DFT results

Q: What does DFT-r2SCAN give for pseudobrookite-type Ti<sub>3</sub>O<sub>5</sub>?
A: The bulk elastic modulus is 195 GPa.

Q: What does DFT-r2SCAN give for NaRhSi (#62)?
A: The modulus of rigidity is 42 GPa and the E-modulus is 112 GPa.

Task: estimate the r2SCAN+rVV10 result for Ba2AgBiO6 (Fm-3m).
Answer: mass density 7.71 g/cc, formation energy with respect to competing phases 37 meV/atom, cohesive energy (E<sub>coh</sub>) 4.46 eV per atom and DOS at the Fermi level 0.24 per eV per atom

Task: estimate the DFT-r2SCAN result for the ScTa<sub>4</sub>C<sub>4</sub> (100) surface (#87).
Answer: surface energy per unit area 2.5 J/m²

Task: estimate the BEEF-vdW, on RPBE's structures result for the Pd<sub>6</sub>Pb<sub>2</sub>B (111) surface (#225) (slab: large).
Answer: ΔE<sub>ads</sub> of H* (DFT, BEEF-vdW) -0.15 eV, ΔE<sub>ads</sub> of S* (DFT, BEEF-vdW) -0.92 eV and E<sub>ads</sub>(H) − E<sub>ads</sub>(S) (BEEF-vdW) 0.77 eV

Q: What does DFT-r2SCAN give for Ti2Fe4GeSi (P4/mmm)?
A: The net magnetization is 0.0 μB per atom.

Q: What does DFT-r2SCAN give for Sc<sub>4</sub>GaTe<sub>3</sub> (#13)?
A: The E<sub>f</sub> is -1.2 eV per atom.

Task: estimate the G₀W₀@r2SCAN result for BeCrV<sub>5</sub>B<sub>7</sub>As<sub>2</sub>O<sub>32</sub> (#3).
Answer: calculated G₀W₀ quasiparticle band gap 4.41 eV

Task: estimate the DFT-r2SCAN result for the Ni<sub>2</sub>Ga<sub>2</sub>Si (11-20) surface (#156) (spin polarization neglected).
Answer: E<sub>vac</sub> − E<sub>F</sub> 4.8 eV

Q: What does DFT-r2SCAN give for the LiLa<sub>2</sub>AsO<sub>6</sub> (10-11) surface (#148)?
A: The surface energy per unit area is 1.1 J/m².

Task: estimate the r2SCAN+rVV10 result for Hf2O3S (P4/nmm).
Answer: modulus of rigidity 113 GPa and E-modulus 291 GPa

Task: estimate the DFT-r2SCAN result for a neutral V<sub>Si</sub> center in 27H-SiC (silicon chemical potential at its upper limit).
Answer: energy of formation 5.0 eV